First-principles data

1. Rb2Cd5As4 (Cmcm): r2SCAN+rVV10 density 5.84 g/cm³, energy above competing phases -13 meV/atom, cohesive energy 2.27 eV/atom
2. (202̄1) hexagonal Bi₂GaLa surface (P6/mmm, hexagonal): r2SCAN meta-GGA surface energy 0.67 J/m²